Calculated properties

Compound & System & Functional & Remark & Minimum Mo-Mo bond length between adsorbate and surface [Å] & Minimum adsorbate–surface O–Mo distance [Å] & Length of the longest Mo-Br bond within the adsorbed species [Å] & Length of the longest Mo-O bond within the adsorbed species [Å] \\
\hline
MoO2Br2 adsorbed on Mo(110) precovered with 10.7 NH per nm² & 1.12 nm² cell & rev-vdW-DF2 & the layer rearranges into a higher form than its reference, and a lower one may exist & 2.98 & 2.04 & 2.56 & 2.01 \\